Computed values

At the r2SCAN+rVV10 level, a surface Ti atom (bonded to 5 N, and to C of the adsorbate; 0.1 Å below the adsorbate-free surface's top heavy atom) beside intact adsorbed AlMe2Cl on bare TiN(100) (coverage 0.86 per nm²) shows a length of the shortest titanium–nitrogen bond of 2.05 Å, a largest bond length d(Ti–N) of 2.21 Å and a Ti–C bond length to the adsorbate of 2.65 Å.